Simulation summary

When holes in KNaTiO3 (space group C2/c) is calculated with HSE06 + SOC, the S at carrier concentration 1e+18 cm⁻³ and T = 300 K is 659 uV/K, the S at carrier concentration 1e+19 cm⁻³ and T = 300 K is 460 uV/K, the S at carrier concentration 1e+20 cm⁻³ and T = 300 K is 264 uV/K and the S at carrier concentration 1e+21 cm⁻³ and T = 300 K is 97 uV/K. We ran r²SCAN + SOC on holes in CsTh2(PO4)3 (space group C2/c) and found that its S at carrier concentration 1e+18 cm⁻³ and T = 300 K is 670 uV/K, its S at carrier concentration 1e+19 cm⁻³ and T = 300 K is 472 uV/K, its S at carrier concentration 1e+20 cm⁻³ and T = 300 K is 274 uV/K and its S at carrier concentration 1e+21 cm⁻³ and T = 300 K is 93 uV/K. We ran HSE06 + SOC on holes in AgZnInTe3 (space group Cm) and found that its S at carrier concentration 1e+18 cm⁻³ and T = 300 K is 385 uV/K, its S at carrier concentration 1e+19 cm⁻³ and T = 300 K is 207 uV/K, its S at carrier concentration 1e+20 cm⁻³ and T = 300 K is 95 uV/K and its S at carrier concentration 1e+21 cm⁻³ and T = 300 K is 26 uV/K. When positive charge carriers (holes) in In5As3Se3 (space group Pmm2) is calculated with r²SCAN + SOC (remark: The undoped crystal's own electrons and holes change the coefficient by 10 μV/K or more up to 10¹⁹ per cm³ at 600 K and up to 10¹⁹ at 900 K, and the second set's often at heavier doping and lower temperature too. Those values, of which some even have their sign reversed, hang on the gap, and on giving electrons and holes the same relaxation time. r2SCAN usually makes a gap too narrow. HSE06 gives these bands a gap of 0.85 eV), the S at carrier concentration 1e+18 cm⁻³ and T = 300 K is 540 uV/K, the S at carrier concentration 1e+19 cm⁻³ and T = 300 K is 342 uV/K, the S at carrier concentration 1e+20 cm⁻³ and T = 300 K is 150 uV/K and the S at carrier concentration 1e+21 cm⁻³ and T = 300 K is 33 uV/K.